First-principles data

Task: estimate the PBEsol result for the niobium hafnium oxide NbHf3O8 (C222, #21).
Answer: formation energy -3.33 eV per atom

Task: estimate the MACE-MPA-0 (machine-learned potential) result for the manganese iron zirconium nitride Mn3Fe3Zr2N2 (P-4m2, #115).
Answer: shear modulus (Hill average) 63.89 GPa, Young's modulus (Hill average) 167.4 GPa, elastic constant C11 245.2 GPa, elastic constant C12 91.77 GPa, elastic constant C13 101.3 GPa and elastic constant C33 242.4 GPa